Simulation summary

Ge$_4$MoTi$_6$W [#12] by DFT-r2SCAN => density of states within about 0.4 eV of the Fermi level 0.661 states/eV per atom
BaCa$_6$KLa$_3$Sr [#107] by DFT-r2SCAN => density of states within about 0.4 eV of the Fermi level 1.351 states/eV per atom, highest zone-centre vibration of the computed cell 155.3 cm⁻¹, energy of mixing from Ba2SrLa3Ca6 and K2SrLa3Ca6 in the I4mm structure 13.00 meV/atom
HgPb$_2$S$_4$Sn [#25] by DFT-r2SCAN => density of states within about 0.4 eV of the Fermi level 0.133 states/eV per atom
BaAg2VS4 [I222] by DFT (LDA) => density of states within about 0.4 eV of the Fermi level 0.369 states/eV per atom, spin polarisation near the Fermi level 72.40 %, largest spin moment on one atom 0.921 μB
AlGa$_2$Y$_6$Zn$_3$ [#71], +3.6% uniaxial strain along [001], other dimensions held by HISS => density of states within about 0.4 eV of the Fermi level 0.465 states/eV per atom, energy relative to the unstrained cell 12.52 meV/atom, uniaxial stress, positive in tension 4.632 GPa
Ti3Fe3Ir3InGa2 [Imm2] by SOGGA => density of states within about 0.4 eV of the Fermi level 0.391 states/eV per atom, energy of mixing from TiFeIrGa and TiFeIrIn in the F-43m structure 9.014 meV/atom
Ge$_7$PbSiSn [#8] by optPBE-vdW => density of states within about 0.4 eV of the Fermi level 0.100 states/eV per atom
Hf$_2$SSe$_7$Ti$_2$ [#156] by rVV10 => density of states within about 0.4 eV of the Fermi level 0.296 states/eV per atom, shear modulus (Hill average) 23.06 GPa, Young's modulus (Hill average) 57.23 GPa, elastic constant C11 111.5 GPa, elastic constant C12 25.38 GPa, elastic constant C13 14.20 GPa
GaIn$_5$S$_8$ [#82], -1% uniaxial strain along [110] by DFT-r2SCAN => density of states within about 0.4 eV of the Fermi level 0.250 states/eV per atom, energy relative to the unstrained cell 0.517 meV/atom, uniaxial stress, positive in tension -0.689 GPa
Al$_2$NbS$_8$Ta [#71] by DFT-r2SCAN => density of states within about 0.4 eV of the Fermi level 0.154 states/eV per atom
Ru$_3$Si$_2$Ta [#123] by LDA (VWN) => density of states within about 0.4 eV of the Fermi level 0.532 states/eV per atom
CO$_5$Zr$_6$ [#123] by TM => density of states within about 0.4 eV of the Fermi level 0.336 states/eV per atom
CMo2 [P-3m1] by DFT-HSE06 => density of states within about 0.4 eV of the Fermi level 0.406 states/eV per atom, highest zone-centre vibration of the computed cell 674.4 cm⁻¹
Zn$_5$Zr [#10] by DFT (LDA) => density of states within about 0.4 eV of the Fermi level 0.397 states/eV per atom
AuRu$_2$Sc$_3$ [#123] by HSEsol => density of states within about 0.4 eV of the Fermi level 0.315 states/eV per atom
Al$_{10}$NbTa [#149] by LDA+SOC => density of states within about 0.4 eV of the Fermi level 0.549 states/eV per atom